[transition-state theory on rev-vdW-DF2//r²SCAN+rVV10] pristine Cu(111), reaction Hf(OiPr)4 → C12H27HfO4* + H* (by C-H scission; Hf(OiPr)4 = tetraisopropoxohafnium) at a full inhibitor layer of butanethiol (bound by BuSH → C4H9S* + ½ H2; 6.1 per nm²), less one molecule per cell,, 1.48 nm² cell, gas at 10 Pa (remark: not checked against measurements; a surface atom is drawn up, over an unknown barrier; an unconfirmed saddle; assumes that the H is carried off; with estimated vibrations): lg(r_net / s⁻¹) per site, competing pathways excluded, T = 150 °C = -18.1, lg(r_net / s⁻¹) per site, competing pathways excluded, T = 250 °C = -15.5, lg(r_net / s⁻¹) per site, competing pathways excluded, T = 350 °C = -13.6